Simulation summary

PBEsol run on K1 Nb1 O3 (Amm2) finished: lowest zone-center optical phonon frequency (negative if imaginary) = -52.25 cm^-1, average ε_∞ = 5.585, mean long-wavelength refractive index = 2.363; vs lab value: electronic permittivity 4.69, refractive index 2.33 (at 633 nm)